{"compound": "iridium", "space_group": "Fm-3m, cubic", "system": "C bound to a monovacancy, vacancies in equilibrium, under 1 bar each of CH4 and H2, if no compound forms", "method": "RPBE on rescaled r2SCAN geometries", "remark": "not checked against measurements", "common logarithm of the equilibrium C-to-host atom ratio in solid solution at 100 °C": -48.0, "common logarithm of the equilibrium C-to-host atom ratio in solid solution at 400 °C": -24.0, "common logarithm of the equilibrium C-to-host atom ratio in solid solution at 800 °C": -12.6}
{"compound": "nickel monoaluminide", "space_group": "Pm-3m, cubic", "system": "point defect C_i, under 1 bar each of CH4 and H2, if no compound forms", "method": "RPBE on rescaled r2SCAN geometries", "remark": "not checked against measurements", "common logarithm of the equilibrium C-to-host atom ratio in solid solution at 100 °C": -47.5, "common logarithm of the equilibrium C-to-host atom ratio in solid solution at 400 °C": -23.8, "common logarithm of the equilibrium C-to-host atom ratio in solid solution at 800 °C": -12.6}
{"compound": "tantalum", "space_group": "Im-3m, cubic", "system": "point defect C_i, under 1 bar each of CH4 and H2, if no compound forms", "method": "r2SCAN+rVV10 on rescaled r2SCAN geometries", "remark": "the same calculation in r2SCAN missed its lab check on heats of solution; beyond the dilute limit, so only a formal value", "common logarithm of the equilibrium C-to-host atom ratio in solid solution at 100 °C": 11.1, "common logarithm of the equilibrium C-to-host atom ratio in solid solution at 400 °C": 8.7, "common logarithm of the equilibrium C-to-host atom ratio in solid solution at 800 °C": 7.8}
{"compound": "niobium", "space_group": "Im-3m, cubic", "system": "point defect C_i, under 1 bar each of CH4 and H2, if no compound forms", "method": "DFT (r2SCAN)", "remark": "this method missed its lab check on heats of solution; beyond the dilute limit, so only a formal value", "common logarithm of the equilibrium C-to-host atom ratio in solid solution at 100 °C": 7.6, "common logarithm of the equilibrium C-to-host atom ratio in solid solution at 400 °C": 6.7, "common logarithm of the equilibrium C-to-host atom ratio in solid solution at 800 °C": 6.6}
{"compound": "cobalt", "space_group": "Fm-3m, cubic", "system": "C bound to a monovacancy, ferromagnetic, vacancies in equilibrium, under 1 bar each of CH4 and H2, if no compound forms", "method": "r2SCAN on rescaled RPBE geometries", "remark": "not checked against measurements; this functional tends to overestimate metals' moments", "common logarithm of the equilibrium C-to-host atom ratio in solid solution at 100 °C": -46.7, "common logarithm of the equilibrium C-to-host atom ratio in solid solution at 400 °C": -23.2, "common logarithm of the equilibrium C-to-host atom ratio in solid solution at 800 °C": -12.0}
{"compound": "Ru", "space_group": "P63/mmc", "system": "C trapped at a vacancy, vacancies in equilibrium, under 1 bar each of CH4 and H2, if no compound forms", "method": "r2SCAN+rVV10 on rescaled r2SCAN geometries", "remark": "not checked against measurements", "common logarithm of the equilibrium C-to-host atom ratio in solid solution at 100 °C": -54.2, "common logarithm of the equilibrium C-to-host atom ratio in solid solution at 400 °C": -27.3, "common logarithm of the equilibrium C-to-host atom ratio in solid solution at 800 °C": -14.6}
{"compound": "palladium", "space_group": "Fm-3m, cubic", "system": "point defect C_i, under 1 bar each of CH4 and H2, if no compound forms", "method": "PBEsol on rescaled r2SCAN geometries", "remark": "the same calculation in r2SCAN missed its lab check on heats of solution; run without spin, though r2SCAN would give the crystal moments", "common logarithm of the equilibrium C-to-host atom ratio in solid solution at 100 °C": -11.7, "common logarithm of the equilibrium C-to-host atom ratio in solid solution at 400 °C": -4.1}
{"compound": "W", "space_group": "Im-3m", "system": "C trapped at a vacancy, vacancies in equilibrium, under 1 bar each of CH4 and H2, if no compound forms", "method": "DFT (r2SCAN)", "remark": "not checked against measurements", "common logarithm of the equilibrium C-to-host atom ratio in solid solution at 100 °C": -54.0, "common logarithm of the equilibrium C-to-host atom ratio in solid solution at 400 °C": -27.3, "common logarithm of the equilibrium C-to-host atom ratio in solid solution at 800 °C": -14.6}